Calculated properties

Within rev-vdW-DF2//r2SCAN+rVV10, initially bare RuAl(110), after adsorbing 12.0 O per nm² (1.00 nm² cell) (remark: a rebuilt layer, which a real surface needn't reach; r2SCAN+rVV10 missed its lab check on level shifts; r2SCAN+rVV10's magnetism here may be an artefact) is found to have a change in work function from the unmodified surface of 0.46 eV.